First-principles data

HfTi2CN2 (space group P3m1) | PBE | mean atomic volume 10.7 Å^3/atom